1. ordered Mo0.5W0.5C (P6_3/mmc): DFT (r2SCAN) density of states within about 0.2 eV of the Fermi level 0.264 states/eV per atom
2. C1 Hf2 N1 Ta1 (R3m): DFT (PBEsol) density of states within about 0.2 eV of the Fermi level 0.230 states/eV per atom, shear modulus (Hill average) 148.7 GPa, Young's modulus (Hill average) 369.2 GPa, elastic constant C11 444.4 GPa, elastic constant C12 114.4 GPa, elastic constant C13 143.4 GPa
3. Hf2 Y1 (R-3m): rSCAN density of states within about 0.2 eV of the Fermi level 1.098 states/eV per atom, mean Fermi velocity 2.916 10⁵ m/s
4. In1 N1 Ti3 (Pmmm): SCAN density of states within about 0.2 eV of the Fermi level 0.659 states/eV per atom
5. ordered NbGa0.5Al1.5 (R-3m): TM density of states within about 0.2 eV of the Fermi level 0.585 states/eV per atom
6. Cu1 Ni2 W1 (I-4m2): DFT (LDA) density of states within about 0.2 eV of the Fermi level 0.926 states/eV per atom, mean Fermi velocity 2.227 10⁵ m/s
7. C1 Hf1 Sn1 Zr1 (P-3m1): r2SCAN+SOC density of states within about 0.2 eV of the Fermi level 0.364 states/eV per atom
8. Ag2 Cu4 La1 (I4/mmm): hybrid DFT (HSE06) density of states within about 0.2 eV of the Fermi level 0.516 states/eV per atom
9. platinum (Pt) (Cmcm): DFT (LDA) density of states within about 0.2 eV of the Fermi level 1.819 states/eV per atom, mean Fermi velocity 3.874 10⁵ m/s, energy relative to the fcc structure 63.39 meV/atom
10. Nb1 Si1 Ta2 (Ama2), (010) biaxial strain, ε = +0.5%: DFT (PBEsol) density of states within about 0.2 eV of the Fermi level 1.098 states/eV per atom, energy relative to the unstrained cell 0.756 meV/atom, mean in-plane stress, positive in tension 1.517 GPa
11. N2 Ta1 Zn1 (P4/mmm): rMS-RPBEl density of states within about 0.2 eV of the Fermi level 0.201 states/eV per atom, mean Fermi velocity 8.297 10⁵ m/s
12. TiCuZn (P4mm), on the lattice of TiRhZn: SOGGA density of states within about 0.2 eV of the Fermi level 0.844 states/eV per atom, spin polarisation near the Fermi level 3.42 %, largest spin moment on one atom 0.448 μB
13. RhCu4Al3 (P3m1): WC density of states within about 0.2 eV of the Fermi level 0.357 states/eV per atom
14. Fe1 In2 Pd1 Ti2 Zn2 (P-4m2): r2SCAN+rVV10 (remark: doubtful) density of states within about 0.2 eV of the Fermi level 0.334 states/eV per atom, spin polarisation near the Fermi level -25.85 %, largest spin moment on one atom 2.497 μB
15. Cr4 Hf1 Nb1 (F-43m): hybrid DFT (HSE06) density of states within about 0.2 eV of the Fermi level 0.393 states/eV per atom, shear modulus (Hill average) 70.75 GPa, Young's modulus (Hill average) 193.1 GPa, elastic constant C11 302.8 GPa, elastic constant C12 204.9 GPa, elastic constant C44 90.57 GPa
16. Co1 Ir1 Mn1 Pb1 (F-43m), at a pressure of 12 GPa: HISS density of states within about 0.2 eV of the Fermi level 0.306 states/eV per atom, spin polarisation near the Fermi level 0.44 %, largest spin moment on one atom 4.186 μB
17. Ta3 V1 W4 (P4/mmm): LAK density of states within about 0.2 eV of the Fermi level 0.810 states/eV per atom
18. Ag1 Sb1 Sn2 (P4/mmm): DFT (r2SCAN) density of states within about 0.2 eV of the Fermi level 0.526 states/eV per atom, mean Fermi velocity 9.336 10⁵ m/s
19. ScAu4In (Cmmm): DFT (r2SCAN) density of states within about 0.2 eV of the Fermi level 0.331 states/eV per atom, Drude plasma energy (mean over directions) 4.995 eV, resistivity times mean free path, ρλ (mean over directions) 14.80 10⁻¹⁶ Ω m²
20. Ag1 Al7 (P2/m): WC density of states within about 0.2 eV of the Fermi level 0.389 states/eV per atom
21. In1 Mg1 Ni1 (I4mm), keeping the MgPtIn lattice: hybrid DFT (HSE06) density of states within about 0.2 eV of the Fermi level 0.346 states/eV per atom, mean Fermi velocity 8.433 10⁵ m/s
22. Al1 Co1 Cu2 (Pmmm): hybrid DFT (HSE06) density of states within about 0.2 eV of the Fermi level 0.265 states/eV per atom, mean Fermi velocity 5.529 10⁵ m/s
23. Ba1 Cr1 F6 (R-3m), (0001) biaxial strain, ε = -0.5%: MVS density of states within about 0.2 eV of the Fermi level 0.841 states/eV per atom, spin polarisation near the Fermi level 100 %, largest spin moment on one atom 2.057 μB
24. α-tantalum, +2% [001] uniaxial strain, lateral dimensions fixed: hybrid DFT (HSE06) density of states within about 0.2 eV of the Fermi level 1.080 states/eV per atom, mean Fermi velocity 6.951 10⁵ m/s
25. ordered ZnGa0.5Al0.5 (C2/m): PBEsol+D3 density of states within about 0.2 eV of the Fermi level 0.310 states/eV per atom, mean Fermi velocity 13.43 10⁵ m/s
26. SrPdSb (P63/mmc): DFT (r2SCAN) density of states within about 0.2 eV of the Fermi level 0.739 states/eV per atom
27. Mo1 N4 Ti1 Zr2 (Pmm2): DFT (r2SCAN) density of states within about 0.2 eV of the Fermi level 0.405 states/eV per atom
28. Au1 Ge1 Te4 (C2/m), (010) biaxial strain, ε = +2.4%: DFT (PBEsol) density of states within about 0.2 eV of the Fermi level 0.535 states/eV per atom, mean in-plane stress, positive in tension 1.899 GPa
29. Ba2MgSbO6 (Fm-3m): hybrid DFT (HSE06) density of states within about 0.2 eV of the Fermi level 0.638 states/eV per atom
30. V3Mo2 (R-3m): WC density of states within about 0.2 eV of the Fermi level 0.841 states/eV per atom
31. CaLaPd2As2 (P-3m1), +3.6% uniaxial strain along [11-20]: OFR2 density of states within about 0.2 eV of the Fermi level 0.333 states/eV per atom
32. B4 Ti1 Y1 (P6/mmm): OFR2 density of states within about 0.2 eV of the Fermi level 0.258 states/eV per atom